Calculated properties

At the PET-OMat-S (machine-learned potential) level, trigonal C₂SiW (P3m1, no. 156) shows a G_Hill of 74.56 GPa, an E_Hill of 200.8 GPa, a single-crystal elastic constant C11 of 333.9 GPa, a single-crystal elastic constant C12 of 139.8 GPa, a single-crystal elastic constant C13 of 143.4 GPa and a single-crystal elastic constant C33 of 467.4 GPa.